Simulation summary

H-covered 4H-SiC(000-1), neutral B atom on Si's site, 0.98 nm² surface cell by HSE06-D3(BJ)//r2SCAN+rVV10 (remark: r2SCAN+rVV10 missed its lab check) => segregation energy, 6th atomic layer → 2nd atomic layer (negative = favourable) -0.44 eV, ΔE(6→4), negative when favorable -0.02 eV